- NbSBr(11-20) (space group R3m): the study of adsorption in HSE06 (starting from r²SCAN's structures) CO adsorption energy (HSE06) -0.89 eV
- PbMgF6 (space group R-3), (01-15) surface: the study of adsorption in HSE06 (starting from r²SCAN's structures) CO adsorption energy (HSE06) -0.47 eV
- delafossite LaCuO2(01-12) (space group R-3m): the study of adsorption in HSE06 (starting from r²SCAN's structures) CO adsorption energy (HSE06) -0.20 eV
- delafossite CuGaO2 (space group R-3m), (01-12) surface: the study of adsorption in HSE06 (starting from r²SCAN's structures) CO adsorption energy (HSE06) -0.15 eV